MgPbCdZnTe4 in P2/m, monoclinic, on the lattice of MgPbCdSnTe4 by LAK → calculated energy gap 0.32 eV
BaCu2HfS4 in I222, +2.4% uniaxial strain along [100] by evGW0@r2SCAN → calculated energy gap 2.28 eV
CaBrF in F-43m, cubic by PBEsol+D3(BJ) → calculated energy gap 5.58 eV
Rb2Li2ThO4 in C2/m, monoclinic, +2.25% biaxial strain in the (010) plane by AM05 → calculated energy gap 3.42 eV
KRbIn2As2O in Cm, monoclinic, +0.75% shear strain between [010] and [100] by HSE06 hybrid DFT → calculated energy gap 1.46 eV
CoPSe in P2_13, cubic by DFT (PBEsol) → calculated energy gap 0.81 eV
WMo2STe3Se2 in Cm by r2SCAN+rVV10 → calculated energy gap 1.01 eV
rhombohedral LaAlO3 by r2SCAN meta-GGA → calculated energy gap 4.40 eV; vs observed: band gap = 5.6 eV (perovskite)
ordered Ta0.5Nb0.5OBr2I in Cm, monoclinic, +1.6% uniaxial strain along [001], other dimensions held by HSEsol → calculated energy gap 1.69 eV
CdAlSbSe in R3m, rhombohedral, -3.6% biaxial strain in the (0001) plane by r2SCAN+D3(BJ) → calculated energy gap 0.72 eV
FeAs2O in Pmc2_1, orthorhombic, -3.6% uniaxial strain along [100] by rVV10 → calculated energy gap 0.20 eV
ordered Mg0.2Zn0.8Se0.6Te0.4 in Cm, monoclinic, -1% biaxial strain in the (001) plane by HSE06 hybrid DFT → calculated energy gap 2.21 eV
SrAgF4 in I4/mcm, tetragonal, on the lattice of CaAgF4 by HSE06 hybrid DFT → calculated energy gap 0.00 eV
Sr2Ir3Ag in R-3m by DFT (PBEsol) → calculated energy gap 0.00 eV
ReGe in P2_13, cubic, on the lattice of ReSi by r2SCAN meta-GGA → calculated energy gap 0.00 eV
FeIr3Al2 in P-3m1, trigonal by PBEsol+DMFT → calculated energy gap 0.00 eV